Calculated properties

r2SCAN+rVV10 predicts that polar orthorhombic (Pca21) HfO2 with Te on 6.25% of the cation sites (stress-free, one quasi-random Hf30Te2O64 cell, uniform polarization reversal with oxygen crossing the cation planes, through Pbcm) (remark: not checked against measurements) has an energy barrier to polarisation reversal, ΔE_b of 175.9 meV per formula unit, an energy of the switched state relative to the initial state, with the dopant sites unchanged of 0.1 meV per formula unit and a P_s along c (ΔP/2) of 71.5 μC/cm2.

LAK on r2SCAN geometries gives an In atom (bonded to 5 O; 3.28 Å from the defect) at an O vacancy holding two H (charge 0; as two H on metals; the missing O was bonded to 4 Ga; nearest metals Ga at 1.6 Å, Ga at 2.1 Å, Ga at 2.3 Å, Ga at 2.3 Å and Ga at 3.2 Å) in amorphous ternary oxide containing indium and gallium in a mole ratio of 1 to 2 (remark: such values missed their lab check, which had only other elements; a learned potential made the glass) a ¹¹⁵In quadrupolar coupling constant C_Q of 153 MHz.

RPBE//rev-vdW-DF2 gives the reaction Al(CH3)Cl2* → Al(CH3)Cl* + Cl* on Al/Ir-terminated IrAl(110) an activation energy (E_a) relative to the adsorbed reactant state of 0.32 eV and a transition-state energy relative to the gas-phase reactant of -0.61 eV.

ωB97M-V//PBE0-D3(BJ) gives the gas-phase reaction GaEt → GaH + C2H4 (remark: not checked against measurements) a ΔrH(298 K) of 112.7 kJ/mol, a Δ_rG (298 K, 1 bar) of 77 kJ/mol, a Δ_rG (500 K, 1 bar) of 52 kJ/mol and a Δ_rG (700 K, 1 bar) of 28 kJ/mol.